First-principles data

Within DFT-PBEsol, the band of the scissor of OH2 bonded to La (one mode per cell) at the reacting site before the step La-O-H* + HfCl4 → La-O-HfCl3* + HCl (earlier: LaCp3 binds at O-H and loses Cp as CpH, then H2O replaces the grafted group's Cp with OH, releasing CpH (twice)) on hydroxylated (101) face of α-cristobalite SiO₂ with 4.9 OH nm⁻² present as single silanols (lateral cell size 1.6 nm²) (remark: such values missed their lab check in r2SCAN+rVV10; other bonds also changed, which the equation doesn't show) is found to have a harm. freq. of 1585 cm-1.
gaseous SiH2(OMe)2 (name: dimethoxysilane) was studied in G0W0@ωB97X-D3(BJ)//ωB97X-D3(BJ), where its negative of the energy of occupied level 7 relative to vacuum, counted from the highest, degenerate levels grouped equals 15.6 eV, its negative of the energy of occupied level 8 relative to vacuum, counted from the highest, degenerate levels grouped equals 16.1 eV, its negative of the energy of occupied level 9 relative to vacuum, counted from the highest, degenerate levels grouped equals 16.3 eV, its negative of the energy of occupied level 10 relative to vacuum, counted from the highest, degenerate levels grouped equals 16.6 eV and its negative of the energy of occupied level 11 relative to vacuum, counted from the highest, degenerate levels grouped equals 18.4 eV.
Experiment gives W (Im-3m) a mean surface energy of 2.9 J/m² (crystal-vapour). Within r2SCAN+rVV10 on rescaled PBEsol geometries, W(533) (space group Im3̄m) (non-reconstructed, misoriented from the (211) plane) (remark: not checked against measurements; run without spin, though a magnetic state lies lower) is found to have a surface energy γ of 4.18 J m-2.
Within DFT-r2SCAN, vanadium (V, which isn't a vacancy) on Mg's site in rutile MgF2 (space group P42/mnm) is found to have a closest vanadium–fluorine distance, charge state +1 of 1.94 Å, a V off-site displacement, q = +1 of 0.00 Å, a closest vanadium–fluorine distance, charge state 0 of 2.06 Å and a V off-site displacement, q = 0 of 0.00 Å.
Within PBEsol on r2SCAN geometries, the recoil ejection of HfCl from the surface of aminated monoclinic HfO2(001), with 3.8 bridging NH2 and 3.8 bridging OH per nm², then modified (NH2 replaced by Cl: 0.9 per nm²) (whole HfCl group kicked along the outward surface normal, 5 Hf–O bonds to the surface, group's Hf atom 2.54 Å below the topmost atom, 1.06 nm² cell, 0 K) (remark: not checked against measurements) is found to have an unrelaxed removal energy of neutral HfCl (all atoms fixed) of 20.25 eV.
Within LAK on r2SCAN geometries, a Ga atom (bonded to 5 O; to 4 O without the defect; 2.80 Å from the defect) at interstitial H (charge -1; as a hydroxyl; nearest metals Ga at 2.3 Å, Ga at 2.5 Å, Ga at 2.7 Å, Ga at 2.8 Å and Ga at 3.0 Å) in Ga₂O₃ in the amorphous state (remark: such values missed their lab check; a learned potential made the glass; metals trap two of the electrons; includes a lasting rearrangement of the glass) is found to have a quadrupole interaction constant C_Q of the ⁷¹Ga nucleus of -21.8 MHz.
hydrolysis of the Si–O bond in the SiO₂ cluster model Si(OSiH₃)(OH)₂-OH by H2O in aqueous solution (pure water, 3 explicit water molecules added, via the associative pathway) was studied in ωB97M-V/SMD//B3LYP-D4 (remark: this method missed its lab check), where its G_rel of the product complex (25 °C, reference: infinitely separated reactants) equals 10.5 kJ mol⁻¹.
The C-Y pair (C_{N}–Y_{Al}) in wurtzite AlN (charge +3, atom: Al with 4 N at 1.81 to 2.28 Å and 1 C at 1.99 Å, 2.0 Å from the defect) was studied in DFT-r2SCAN, where its Al Bader charge q (ground state) equals 2.39 e and its defect-induced change in the Bader charge on aluminum equals -0.01 e.
Within transition-state theory with Eckart tunneling on PBE0-D3(BJ)//ωB97X-D3(BJ), the gas-phase reaction Hf(CH₃O)₄ + CH₃CH₂OH → Hf(CH₃CH₂O)(CH₃O)₃ + CH₃OH (remark: the same calculation in ωB97M-V missed its lab check on rates; overstated, as the saddle lies below the reactants) is found to have a base-10 logarithm of the limiting high-pressure rate constant k∞ in cm³ molecule⁻¹ s⁻¹ at 100 °C of -12.4, a base-10 logarithm of the limiting high-pressure rate constant k∞ in cm³ molecule⁻¹ s⁻¹ at 200 °C of -12.8, a base-10 logarithm of the limiting high-pressure rate constant k∞ in cm³ molecule⁻¹ s⁻¹ at 300 °C of -13.1 and a base-10 logarithm of the limiting high-pressure rate constant k∞ in cm³ molecule⁻¹ s⁻¹ at 400 °C of -13.3.
I bound to the Si vacancy in RhSi (space group Pnma) (I coordinated by 6 Rh and 4 Si, vacancy formation energy included, I from HI releasing H₂, removed Si referenced to elemental Si) was studied in DFT-r2SCAN (remark: not checked against measurements), where its solution energy without ZPE correction equals 3.79 eV and its ZPE-corrected solution energy equals 3.81 eV.
the ZrSi₂(021) slab with one H atom substituted at the Zr site 4.3 Å below its Si-terminated surface (axes c < a < b, H sits at the side of the vacancy, whose formation is included) was studied in r2SCAN+rVV10 on rescaled rev-vdW-DF2 geometries (remark: the same calculation in rev-vdW-DF2 missed its lab check on pure metals), where its substitutional formation energy of H on the Zr site relative to ½ H₂(g) and bulk Zr equals 4.88 eV and its impurity segregation energy, E(this site) − E(same site type 4.6 Å deep) equals 0.13 eV.
A W-on-Al substitution in sapphire (Al₂O₃) (charge state 0, 3 unpaired spins) was studied in HSE06 (partly with r2SCAN force constants) + T-matrix (remark: not checked against measurements; leaves out scattering by the defect's spin or reorientation), where its minimum resonant phonon-scattering frequency, sharp or broad, from the phase shifts δ(ω) equals 4.1 THz.